1. reaction NiCp(NO)(g) + 5 O2(g) → Ni(s) + 5 CO2(g) + 3/2 H2(g) + 1/2 N2(g) + H2O(g): ωB97M-V with measured sublimation enthalpies (remark: this method missed its lab check) reaction enthalpy at 298 K -25.21 eV
2. the reaction Ni(iPr-amd)2(g) + Al(C2H5)3(g) → NiAl(s) + 2 CH3CH(CH3)NC(CH3)NC(CH3)CH3(g) + 3 C2H4(g) + 5/2 H2(g), iPr-amd: N,N'-diisopropylacetamidinate: ωB97M(2) with measured sublimation enthalpies and rev-vdW-DF2's formation energy of the solid (remark: the same calculation in ωB97M-V missed its lab check) reaction enthalpy at 298 K 2.10 eV
3. the reaction Ti(CH3)2Cp2(g) + SiH3N(CH3)2(g) → TiSi(s) + 16/7 CpH(g) + HN(CH3)2(g) + H2(g) + 4/7 CH4(g): ωB97M-V with measured sublimation enthalpies and rev-vdW-DF2's formation energy of the solid (remark: this method missed its lab check) reaction enthalpy at 298 K 0.33 eV
4. the reaction Rh(hfac)(CO)2(g) + 7/8 O2(g) → Rh(s) + 5/4 CF4(g) + 23/4 CO(g) + HF(g), hfac: hexafluoroacetylacetonate: CCSD(T) with measured sublimation enthalpies reaction enthalpy at 298 K -2.27 eV
5. reaction Cu(hfac)2(g) + Al(CH3)3(g) → CuAl(s) + 7/4 Hhfac(g) + 3/4 CH3CCH(g) + 3/2 CH3F(g) + 1/2 CO(g), Hhfac: hexafluoroacetylacetone (enol), hfac: hexafluoroacetylacetonate: ωB97M-V with measured sublimation enthalpies and rev-vdW-DF2's formation energy of the solid (remark: this method missed its lab check) reaction enthalpy at 298 K 1.05 eV
6. reaction 1/2 [ScBr3]2(g) + 4 SiCl4(g) + 7/2 H2(g) → ScSi(s) + 3 SiBrCl3(g) + 7 HCl(g): ωB97M-V with measured sublimation enthalpies and rev-vdW-DF2's formation energy of the solid (remark: this method missed its lab check) reaction enthalpy at 298 K 6.58 eV